First-principles data

According to r2SCAN on r2SCAN+rVV10 geometries, intact adsorbed AlMeCl2 on hydroxylated α-Al$_{2}$O$_{3}$(0001) termination with 15.3 μ-OH/nm² (adsorbed at an areal density of 0.73/nm²) has a vacuum level (VL) shift due to the adsorbate, referenced to the adsorbate-free surface of 1.08 eV.

According to r2SCAN on r2SCAN+rVV10 geometries, intact adsorbed HfCp(NMe2)3 on dehydrated amorphous SiO$_{2}$ with strained, exposed Si sites and 1.4 free OH/nm² (adsorbed at an areal density of 0.69/nm²) (remark: one small patch, and a learned potential made the glass; the surface is metastable, as it has a lower form; partly dissociated, with a bond stretched by over 18%) has a vacuum level (VL) shift due to the adsorbate, referenced to the adsorbate-free surface of -1.44 eV.

According to r2SCAN on r2SCAN+rVV10 geometries, reacted HBr (split into Br (on Si) and H (on Si)) on unpassivated silicon (100) in the p(2×2) tilted-dimer structure (adsorbed at an areal density of 0.85/nm²) (remark: other products may be lower) has a vacuum level (VL) shift due to the adsorbate, referenced to the adsorbate-free surface of 0.06 eV.

At the r2SCAN on r2SCAN+rVV10 geometries level, intact adsorbed AlCl3 on hydroxylated MgO(111), with 13.1 bridging OH per nm² (coverage 1.09 per nm²) shows a vacuum level (VL) shift due to the adsorbate, referenced to the adsorbate-free surface of 3.92 eV.